When tetragonal PtS (-1.5% (001) biaxial strain) is calculated with GW (G₀W₀@PBE), the calculated band gap is 0.99 eV. Experimentally, PtS (tetragonal, B17, P42/mmc) has a band gap of 0.64 eV (polycrystal, thermal gap, p-type).
When tetragonal Li2CdSnS4 [I-42m] is calculated with PBEsol (remark: without LO-TO splitting), the top optical phonon is 387 cm⁻¹.
When orthorhombic Mo2RhNi [Pmmn] (+0.75% (001) biaxial strain) is calculated with r2SCAN, the density of states within about 0.2 eV of the Fermi level is 0.649 states/eV per atom, the energy relative to the unstrained cell is 2.169 meV/atom and the mean in-plane stress, positive in tension is 3.545 GPa.
When rhombohedral Ca3SiN3 [R-3] is calculated with MACE-MPA-0+D3(BJ) (machine-learned potential), the bulk modulus is 94 GPa.
When TiNiAgAl [F-43m] is calculated with PBEsol+DMFT, the largest lasting moment of a d shell in the paramagnet is 0.164 μB, the largest instantaneous moment of a d shell is 1.715 μB and the mass enhancement of the quasiparticles is 1.260.
We ran MACE-MPA-0 (machine-learned potential) on monoclinic Ru4PtNi [Pm] (ordered Pm structure) and found that its volume is 13.7 Å³ per atom.
When triclinic C28H30O2S2 [P-1] (pressure: 3 GPa) is calculated with SCC-DFTB+LJ (tight binding) (remark: doubtful), the hole mass (harmonic mean over directions) is 3.750 m_e.
When ZnHgS2 [P21/m] is calculated with HSE06, the calculated smallest direct gap is 1.776 eV and the hole mass (harmonic mean over directions) is 0.402 m_e.
When Sn2HgZn2Se5 [R3m] is calculated with SevenNet-l3i5 (machine-learned potential), the energy of formation is -0.41 eV per atom.
We ran MS2 on SrNbNO2 [P4mm] and found that its volume is 14.1 Å³ per atom.
We ran HSE06 on tetragonal FeIr6Cu [P4/mmm] (under uniaxial strain of -2.4% in the [110] direction) and found that its density of states within about 0.2 eV of the Fermi level is 0.642 states/eV per atom, its spin polarisation near the Fermi level is -20.01 % and its largest spin moment on one atom is 3.606 μB.
When tetragonal LaFe2CoC [P4/mmm] is calculated with r2SCAN, the volume is 14.0 Å³ per atom.
We ran HSE06 on tetragonal TiNbPd8 [P4/m] (remark: doubtful: it includes the strain energy of another functional's geometry) and found that its energy of formation is -0.52 eV per atom.
When orthorhombic FeCo6Ni2 [Immm] is calculated with MACE-MPA-0 (machine-learned potential), the lowest optical phonon at the zone centre (negative if imaginary) is 106.9 cm⁻¹.
When monoclinic Hg3Zn2S5 [Cm] is calculated with Stillinger-Weber (force field), the volume is 22.9 Å³ per atom.
When orthorhombic CaFeOS [Cmc21] (in the unit cell of CaCoOS) is calculated with HSE06, the net moment is 0.00 μB per atom.
We ran PBEsol on cubic Fe3As [Pm-3m] and found that its density of states within about 0.2 eV of the Fermi level is 1.469 states/eV per atom, its mean Fermi velocity is 2.063 10⁵ m/s, its spin polarisation near the Fermi level is -28.00 %, its shear modulus (Hill average) is 18.81 GPa, its Young's modulus (Hill average) is 50.86 GPa and its elastic constant C11 is 63.92 GPa.
When wurtzite BeSe [P63mc] is calculated with mTASK, the hole mass (harmonic mean over directions) is 0.491 m_e.
We ran PBE0 on InAl2GaP3Sb [Imm2] and found that its calculated band gap is 1.90 eV.
We ran OFR2 on tetragonal La4BiS7 [P-4m2] and found that its density of states within about 0.4 eV of the Fermi level is 0.221 states/eV per atom.
When cubic CsPbBr3 [Pm-3m] (-3% uniaxial strain along [001]) is calculated with PBEsol, the mean electron mass is 0.18 electron masses.
When tetragonal YCo2Si2 [I4/mmm] (pressure: 10 GPa) is calculated with PBEsol+DMFT, the largest lasting moment of a d shell in the paramagnet is 0.115 μB, the largest instantaneous moment of a d shell is 1.356 μB and the mass enhancement of the quasiparticles is 1.214.
When hemusite (Cu6SnMoS8) (pressure: 2 GPa) is calculated with r2SCAN (remark: doubtful), the mean electron mass is 2.21 electron masses.
When monoclinic Ca4Ni4Al [C2/m] (+1.5% (010) biaxial strain) is calculated with HISS (remark: doubtful), the density of states within about 0.2 eV of the Fermi level is 0.369 states/eV per atom.
We ran LDA on hexagonal HfPt6Ge6 [P6/mmm] (remark: doubtful: it includes the strain energy of another functional's geometry) and found that its energy of formation is -0.26 eV per atom.
When hexagonal MoIrSi [P-62m] is calculated with PBEsol+DMFT, the largest lasting moment of a d shell in the paramagnet is 0.416 μB, the largest instantaneous moment of a d shell is 1.827 μB and the mass enhancement of the quasiparticles is 1.357.
We ran MACE-MPA-0 (machine-learned potential) on monoclinic Mg3Hg2ZnTe6 [Cm] and found that its shear modulus (Hill average) is 14.18 GPa, its Young's modulus (Hill average) is 37.56 GPa, its Poisson's ratio (Hill average) is 0.325, its longitudinal speed of sound in a polycrystal is 3.239 km/s, its transverse speed of sound in a polycrystal is 1.650 km/s and its elastic Debye temperature is 168.8 K.
When tetragonal Ce2PdIn8 [P4/mmm] (pressure: 1 GPa) is calculated with r2SCAN (remark: doubtful: the run may have ended in a false, metastable or unconverged electronic or spin state), the density of states within about 0.4 eV of the Fermi level is 0.907 states/eV per atom, the spin polarisation near the Fermi level is 52.28 % and the largest spin moment on one atom is 0.836 μB.
When tetragonal NbW7 [P4/mmm] (under uniaxial strain of +3.6% in the [110] direction) is calculated with r2SCAN+SOC, the calculated band gap is 0.00 eV.
When tetragonal Ti2RuNi2Si5 [I4mm] (ordering with I4mm symmetry, 69% of pairs unlike) is calculated with PBEsol, the longitudinal speed of sound in a polycrystal is 6.344 km/s, the transverse speed of sound in a polycrystal is 2.852 km/s and the elastic Debye temperature is 411.9 K.
When VTiTaSi3 [Imm2] is calculated with PET-OMat-S (machine-learned potential), the lowest optical phonon at the zone centre (negative if imaginary) is -63.07 cm⁻¹.
When monoclinic GaSb3S3Te3 [Pm] is calculated with r2SCAN+D3(BJ), the lattice constant a is 6.965 Å, the lattice constant b is 3.937 Å, the lattice constant c is 10.29 Å, the density is 5.524 g/cm³, the mean distance to the nearest neighbour is 2.689 Å and the β of the conventional cell is 103.0 °.